SevenNet-l3i5 (machine-learned potential) predicts that a neutral N_i center in Sc6PtTe2 (space group #157) (27 atoms per supercell, pure elements as reference) has a formation energy E_f of -2.5 eV.

DFT-HSE06 predicts that a Cu_Hg center in RbHg2F5 (space group #71) (sublattice concentration 1/10) has a calculated largest gap near EF of 3.274 eV, a calculated energy of the lowest unoccupied state relative to the highest occupied state of 3.274 eV, a M_tot per cell of 1 μ_B and a highest spin magnetic moment among all atomic sites of 0.817 μ_B.